Simulation summary

Crystal	Case	Method	Remark	E_TS − [E(neutral passivated site) + E(H2O, gas)] [eV]
unsaturated bond on a Ge atom bonded to three other Ge atoms, close to the interface of Al2O3 on Ge(001)	0.7 Å into the Ge from interface 1, the upper (001) face of Ge against Al2O3, total charge 0, reaction: Ge-H + H2O → Ge-OH + H2	RPBE	one path at one site in one model; an end point may not be fully relaxed; more than one step, with one saddle converged; not checked against measurements	2.09